Calculated properties

Calculations on Sc4Bi3Se [Cmmm, no. 65] with r2SCAN+rVV10 yield an energy above hull (E_hull) of 43 meV per atom. Calculations on K3LaNp2Te6 [C2/m, no. 12] with r2SCAN+rVV10 yield an energy above hull (E_hull) of 1 meV per atom. Calculations on Tl2MnSiS4 [P-1] with r2SCAN+rVV10 yield an energy above hull (E_hull) of 25 meV per atom, an atomization energy per atom of 3.93 eV atom⁻¹, a crystal density of 5.14 g/cm³ and a heat of formation with spin-orbit effects included of -0.730 eV atom⁻¹. Calculations on SrRh2Zn2 [I4/mmm, no. 139] with DFT-r2SCAN yield an energy above hull (E_hull) of 86 meV per atom. Calculations on La2Nb2Ge2N [I4/mmm] with DFT-r2SCAN yield an energy above hull (E_hull) of 29 meV per atom, an atomization energy per atom of 5.71 eV atom⁻¹, a total DOS at the Fermi energy of 0.53 per eV per atom and an unenhanced Sommerfeld coefficient γ of 8.75 mJ/(mol K²). With DFT-r2SCAN, we obtain for In8Se [I4/mmm] an energy above hull (E_hull) of 114 meV per atom. Calculations on Sr5BiP2 [I4/mcm, no. 140] with r2SCAN+rVV10 yield an energy above hull (E_hull) of 0.0 meV per atom, an atomization energy per atom of 3.64 eV atom⁻¹ and a heat of formation with spin-orbit effects included of -1.210 eV atom⁻¹. With DFT-r2SCAN, we obtain for Ti2Mo3Si4 [P21/c] an energy above hull (E_hull) of 40 meV per atom. Calculations on MgGa2V3O8 [C2, no. 5] with DFT-r2SCAN yield an energy above hull (E_hull) of 0.0 meV per atom, an atomization energy per atom of 5.66 eV atom⁻¹ and a crystal density of 5.11 g/cm³. Calculations on Nb3WMn8 [P3m1, no. 156] with DFT-r2SCAN yield an energy above hull (E_hull) of 31 meV per atom. With DFT-r2SCAN, we obtain for Mn2FeGa [Imm2, no. 44] an energy above hull (E_hull) of 31 meV per atom, a total DOS at the Fermi energy of 0.32 per eV per atom and an unenhanced Sommerfeld coefficient γ of 3.00 mJ/(mol K²). With r2SCAN+rVV10, we obtain for AuNpI6 [C2/m] an energy above hull (E_hull) of 71 meV per atom. Calculations on FeCoSi [P-3m1, no. 164] with DFT-r2SCAN yield an energy above hull (E_hull) of 38 meV per atom, an atomization energy per atom of 5.04 eV atom⁻¹, a total DOS at the Fermi energy of 0.21 per eV per atom, an unenhanced Sommerfeld coefficient γ of 1.47 mJ/(mol K²) and a crystal density of 7.41 g/cm³. With DFT-r2SCAN, we obtain for Ba5Si2As [I4/mcm, no. 140] an energy above hull (E_hull) of 22 meV per atom, an atomization energy per atom of 3.52 eV atom⁻¹, a total DOS at the Fermi energy of 0.03 per eV per atom and an unenhanced Sommerfeld coefficient γ of 0.56 mJ/(mol K²). With DFT-r2SCAN, we obtain for ScAuAl [Pnma] an energy above hull (E_hull) of 6 meV per atom. With DFT-r2SCAN, we obtain for Sc5Nb2C5 [C2/m, no. 12] an energy above hull (E_hull) of 119 meV per atom, an atomization energy per atom of 6.51 eV atom⁻¹, a total DOS at the Fermi energy of 0.39 per eV per atom, an unenhanced Sommerfeld coefficient γ of 11.2 mJ/(mol K²) and a crystal density of 4.80 g/cm³. Calculations on V12Zn3Ge [Pmmm, no. 47] with DFT-r2SCAN yield an energy above hull (E_hull) of 36 meV per atom. Calculations on KNa2NpI6 [R3] with r2SCAN+rVV10 yield an energy above hull (E_hull) of 44 meV per atom. With DFT-r2SCAN, we obtain for Nb4WMn5 [P4/mmm, no. 123] an energy above hull (E_hull) of 128 meV per atom. Calculations on In9Ga2Sn [P4/mmm, no. 123] with DFT-r2SCAN yield an energy above hull (E_hull) of 75 meV per atom. With r2SCAN+U, we obtain for UNb3O10 [Fddd, no. 70] an energy above hull (E_hull) of 3 meV per atom. Calculations on Y2ScC2 [C2/m, no. 12] with DFT-r2SCAN yield an energy above hull (E_hull) of 73 meV per atom, an atomization energy per atom of 5.93 eV atom⁻¹ and a crystal density of 4.32 g/cm³. Calculations on NbMn3 [R-3m, no. 166] with DFT-r2SCAN yield an energy above hull (E_hull) of 122 meV per atom. With r2SCAN+rVV10, we obtain for Tl3LaNp2S6 [C2/m, no. 12] an energy above hull (E_hull) of 13 meV per atom.